DFT results

Compound; System; Theory; Remark; Result
Cu(111) (clean surface); "reaction [C2H3O2]* + CoCp(CO)2 → [C2H3O2]Co(C5H5)(CO)* + CO (CoCp(CO)2 = dicarbonyl(cyclopentadienyl)cobalt) at a full inhibitor layer of acetic acid (bound by AcOH → C2H3O2* + ½ H2; 6.7 per nm²), lateral cell area 1.48 nm², under 10 Pa of gas"; transition-state theory on optB88-vdW//r2SCAN+rVV10; "not checked against measurements; its electronic state is in doubt; with estimated vibrations"; "log10 of the net rate per site in s⁻¹ at 150 °C, ignoring competing reactions -14.6; log10 of the net rate per site in s⁻¹ at 250 °C, ignoring competing reactions -12.0; log10 of the net rate per site in s⁻¹ at 350 °C, ignoring competing reactions -10.1"
hydroxylated monoclinic ZrO2(-111), with 4.5 bridging OH per nm², carrying the product of O-H* + Mo(MeCp)(CO)2(NO) → O-Mo(CO)2(NO)* + MeCpH; reaction Mo(CO)2(NO)* + H2 → MoH(CO)2(NO)* + H* (with that H on an atom that held the fragment), lateral cell area 1.33 nm², under 10 Pa of gas; transition-state theory on r2SCAN+rVV10; "not checked against measurements; the product can fall back, so it assumes a further step that takes 1 s; the reference surface relaxed to a lower form"; "log10 of the net rate per site in s⁻¹ at 150 °C, ignoring competing reactions -2.8; log10 of the net rate per site in s⁻¹ at 250 °C, ignoring competing reactions -3.0; log10 of the net rate per site in s⁻¹ at 350 °C, ignoring competing reactions -4.1; log10 of the net rate per site in s⁻¹ at 450 °C, ignoring competing reactions -5.0"